Q: What does DD-RSH-CAM give for a Se dopant on a Sb site (Se$_{\mathrm{Sb}}$) in TmPtSb (No. 216) (remark: 4f levels left out)?
A: The E(+1/0) - E$_{VBM}$ is 0.62 eV and the E$_{CBM}$ - E(+1/0) is 0.00 eV.

Q: What does r2SCAN with HSE06 band edges give for a Li dopant on a Mg site (Li$_{\mathrm{Mg}}$) in wurtzite-stannite Cu$_{2}$MgSiS$_{4}$?
A: The E(0/−1) - E$_{VBM}$ is 0.21 eV and the E$_{CBM}$ - E(0/−1) is 2.85 eV.

Task: estimate the r2SCAN with HSE06 band edges result for an Al dopant on a Mg site (Al$_{\mathrm{Mg}}$) in ordered Mg$_{0.25}$Zn$_{0.75}$Se (No. 121).
Answer: E(+1/0) - E$_{VBM}$ 2.65 eV and E$_{CBM}$ - E(+1/0) 0.03 eV

Q: What does DFT-HSE06 give for interstitial H in CsSmSiS4 (P212121) (remark: 4f levels left out)?
A: The E(+1/−1) - E$_{VBM}$ is 2.51 eV and the E$_{CBM}$ - E(+1/−1) is 1.31 eV.

Task: estimate the r2SCAN+rVV10 with HSE06 band edges result for a vacant Sb site (Va$_{\mathrm{Sb}}$) in SrCaMgSbAs (No. 36).
Answer: E(+2/+1) - E$_{VBM}$ 0.45 eV, E$_{CBM}$ - E(+2/+1) 1.11 eV, E(+1/0) - E$_{VBM}$ 1.42 eV and E$_{CBM}$ - E(+1/0) 0.14 eV

Task: estimate the DFT-HSE06 result for interstitial H in SrZrF6 (Cmme).
Answer: E(+1/−1) - E$_{VBM}$ 6.28 eV and E$_{CBM}$ - E(+1/−1) 2.43 eV

Q: What does DD-RSH-CAM give for a N dopant on a Se site (N$_{\mathrm{Se}}$) in AgCu$_{2}$NbSe$_{4}$ (No. 111)?
A: The E(0/−1) - E$_{VBM}$ is 1.07 eV and the E$_{CBM}$ - E(0/−1) is 1.40 eV.

Q: What does PBE0 give for a C dopant on an O site (C$_{\mathrm{O}}$) in hexagonal lanthanum oxide (No. 164) (remark: the host may rearrange around C_O(+4); the host may rearrange around C_O(+2))?
A: The E(+4/+2) - E$_{VBM}$ is 3.27 eV.